First-principles data

Calculations on a Ga atom (bonded to 4 O; 2.50 Å from the defect) at an O vacancy (charge 0; the missing O was bonded to 1 In and 2 Ga; nearest metals Ga at 1.5 Å, In at 1.7 Å, Ga at 2.5 Å, Zn at 3.3 Å and In at 3.4 Å) in low-density a-InGaZnO₄ model with ρ = 5.53 g·cm⁻³ with LAK on r²SCAN geometries (remark: such values missed their lab check; a learned potential made the glass) yield a quadrupole coupling C_Q of ⁷¹Ga of -22.5 MHz.